{"compound": "Mg₂Rh₃Si(010) surface", "space_group": "Cmmm", "system": "12.7 Å film", "method": "PBEsol", "surface energy [J/m²]": 2.01}
{"compound": "černýite (Cu₂CdSnS₄)", "method": "PBE0", "remark": "doubtful", "calculated largest eigenvalue gap in the neighborhood of the Fermi level [eV]": 1.703, "expt.": "band gap = 1.37 eV"}
{"compound": "YHf₄Ru₅(110) surface", "space_group": "P4/mmm", "system": "9.1 Å film", "method": "N12", "calculated energy gap [eV]": 0.00}
{"compound": "AuAl", "space_group": "P4/nmm", "method": "PBEsol", "cell volume per atom [Å^3/atom]": 16.5}
{"compound": "Y₂ScIn₂(100) surface", "space_group": "P4/mbm", "system": "3.9 Å film", "method": "r²SCAN", "D(E) averaged from about 0.2 eV below to about 0.2 eV above EF [states/eV per atom]": 1.747}
{"compound": "K2NiF4-type Ca₂SiO₄", "system": "Pd-on-Ca substitution, 1 in 10", "method": "r²SCAN", "lattice parameter a [Å]": 3.551, "unit-cell parameter c [Å]": 11.76, "mean dopant–neighbour distance over the 9 closest atoms [Å]": 2.524, "ΔV_atom/V_atom [%]": -0.392}
{"compound": "La3Rh7Au2", "space_group": "C2/m", "system": "neutral Rh vacancy (6-fold site), 36-atom cell, from the pure elements", "method": "r²SCAN", "energy of formation [eV]": 2.22}
{"compound": "MnFeGa(110) surface", "space_group": "I4mm", "system": "5.5 Å film", "method": "PET-OMat-S (machine-learned potential)", "surface energy [J/m²]": 1.76}